Computed values

(110)-oriented MoNb surface (Fd-3m, No. 227), 9.0 Å film by PBEsol -> electron work function 4.50 eV
K2BaThS4 (P2/m), neutral Ba vacancy, 32-atom cell, from the pure elements by r2SCAN -> defect formation energy 7.99 eV